First-principles data

AuMn$_3$N (#115) by GGA-PBEsol (remark: doubtful: the average over energy may be far from the value at the Fermi level itself, and can even change the other way) → density of states within about 0.4 eV of the Fermi level 0.906 states/eV per atom
BiGaInCoLa (#1) by HSE06 → density of states within about 0.4 eV of the Fermi level 0.261 states/eV per atom
WTa$_3$As$_4$ (#6) by GGA-PBEsol → density of states within about 0.4 eV of the Fermi level 0.409 states/eV per atom, energy relative to the Cc order -1.793 meV/atom
SrCaNi8Sn4 (I422), +1.6% biaxial strain in the (110) plane by GGA-PBEsol → density of states within about 0.4 eV of the Fermi level 0.721 states/eV per atom, energy relative to the unstrained cell 3.242 meV/atom, mean in-plane stress, positive in tension 2.046 GPa
Si$_7$C$_5$Ge$_2$ (#160) by BEEF-vdW → density of states within about 0.4 eV of the Fermi level 0.185 states/eV per atom
CuCo$_2$Ca$_2$ (#71), collinear up-up-down state by r²SCAN → density of states within about 0.4 eV of the Fermi level 0.767 states/eV per atom, spin polarisation near the Fermi level -19.21 %, largest spin moment on one atom 1.448 μB
MoZrTi$_2$Te$_8$ (#10) by mBEEF → density of states within about 0.4 eV of the Fermi level 0.392 states/eV per atom, spin polarisation near the Fermi level 29.51 %, largest spin moment on one atom 2.045 μB
As$_8$Te$_3$ (#166), at 0.5 GPa by r2SCAN+D3(BJ) (remark: doubtful: the k-mesh, or the interpolation on it, may be too coarse) → density of states within about 0.4 eV of the Fermi level 0.191 states/eV per atom
SnPt$_3$Sb$_2$ (#63) by r²SCAN → density of states within about 0.4 eV of the Fermi level 0.418 states/eV per atom
Cu$_2$SrO$_3$ (#59), under biaxial strain of +0.8% in the (010) plane by v2-sregTM → density of states within about 0.4 eV of the Fermi level 0.301 states/eV per atom
Al$_2$B$_5$N$_4$P$_3$ (#160) by GFN1-xTB (tight binding) → density of states within about 0.4 eV of the Fermi level 0.091 states/eV per atom
Zr$_4$S$_2$Se$_5$Te (#156), under biaxial strain of +0.75% in the (0001) plane by HSE06+D3(BJ) → density of states within about 0.4 eV of the Fermi level 0.141 states/eV per atom
ZrW$_3$S$_7$Te (#156) by TM (remark: doubtful: the average over energy may be far from the value at the Fermi level itself, and can even change the other way) → density of states within about 0.4 eV of the Fermi level 0.160 states/eV per atom
Pb$_5$Ge$_4$Si$_7$ (#6), +1.8% shear, axes [010] and [001] by HSE06 → density of states within about 0.4 eV of the Fermi level 0.167 states/eV per atom
In$_3$AlRh$_2$Cu$_2$Fe$_4$Hf$_4$ (#42), under biaxial strain of -1% in the (001) plane by GGA-PBEsol → density of states within about 0.4 eV of the Fermi level 0.626 states/eV per atom, largest spin moment on one atom 1.131 μB, energy relative to the unstrained cell 2.044 meV/atom, mean in-plane stress, positive in tension -1.992 GPa
HfVS$_4$ (#82), spin-unpolarized by GGA-PBEsol → density of states within about 0.4 eV of the Fermi level 0.877 states/eV per atom, energy relative to the ferromagnetic start 88.12 meV per V atom
Pt$_4$TaS$_6$Se$_4$ (#156) by rev-vdW-DF2 → density of states within about 0.4 eV of the Fermi level 0.261 states/eV per atom
MoNb$_4$Si$_3$C$_8$ (#156), (0001) in-plane biaxial strain of +1.6%, no out-of-plane cell relaxation by GGA-PBEsol (remark: doubtful: the average over energy may be far from the value at the Fermi level itself, and can even change the other way) → density of states within about 0.4 eV of the Fermi level 0.466 states/eV per atom
NiTa$_3$O$_8$ (#8) by HSE06 → density of states within about 0.4 eV of the Fermi level 0.057 states/eV per atom, spin polarisation near the Fermi level 0.08 %, largest spin moment on one atom 1.735 μB
HfNbTaTiC4 (P-1), -2.4% biaxial strain in the (100) plane by r²SCAN → density of states within about 0.4 eV of the Fermi level 0.268 states/eV per atom, energy relative to the unstrained cell 26.29 meV/atom, mean in-plane stress, positive in tension -16.22 GPa
PtMnLaGe$_2$ (#119), under biaxial strain of -2% in the (001) plane by GGA-PBEsol → density of states within about 0.4 eV of the Fermi level 0.706 states/eV per atom, largest spin moment on one atom 3.196 μB, energy relative to the unstrained cell 8.115 meV/atom, mean in-plane stress, positive in tension -3.375 GPa
MnSnS4 (P2/m), no spin by LDA → density of states within about 0.4 eV of the Fermi level 0.982 states/eV per atom
NbTaB$_4$ (#71) by r²SCAN → density of states within about 0.4 eV of the Fermi level 0.302 states/eV per atom, energy relative to the P6/mmm order -0.463 meV/atom
ZrUCsTe$_5$ (#51) by HSE06 → density of states within about 0.4 eV of the Fermi level 0.234 states/eV per atom, spin polarisation near the Fermi level 9.54 %, largest spin moment on one atom 1.997 μB
WHfSi$_2$C$_4$ (#156), ordered P3m1 structure with 10% unlike-atom pairs by GGA-PBEsol → density of states within about 0.4 eV of the Fermi level 0.261 states/eV per atom, energy relative to the P3m1 order with 20% unlike pairs -16.38 meV/atom
Zr4In2AlGa (Cmmm), +2% biaxial strain in the (001) plane by r²SCAN → density of states within about 0.4 eV of the Fermi level 0.621 states/eV per atom, energy relative to the unstrained cell 10.77 meV/atom, mean in-plane stress, positive in tension 4.032 GPa
ZrPtNi3Pd (Cm), Cm order with 42% unlike pairs by BEEF-vdW → density of states within about 0.4 eV of the Fermi level 1.050 states/eV per atom
Mn2Pd4InSn (R-3m), spins alternating (0001) planes by GGA-PBEsol → density of states within about 0.4 eV of the Fermi level 0.473 states/eV per atom, largest spin moment on one atom 3.882 μB, energy relative to the ferromagnetic start 17.76 meV per Mn atom
Al$_4$Cu$_2$WNb (#5) by HSE06 → density of states within about 0.4 eV of the Fermi level 0.383 states/eV per atom
In$_2$B$_4$PSb$_5$ (#156), under biaxial strain of -1.5% in the (0001) plane by rev-vdW-DF2 → density of states within about 0.4 eV of the Fermi level 0.328 states/eV per atom, mean in-plane stress, positive in tension -0.958 GPa
V$_6$ZrHfGe$_4$ (#38) by mBEEF (remark: doubtful: the average over energy may be far from the value at the Fermi level itself, and can even change the other way) → density of states within about 0.4 eV of the Fermi level 0.483 states/eV per atom
PtFeBaP$_2$ (#22), -4.5% [110] uniaxial strain by rev-vdW-DF2 → density of states within about 0.4 eV of the Fermi level 0.644 states/eV per atom, largest spin moment on one atom 0.000 μB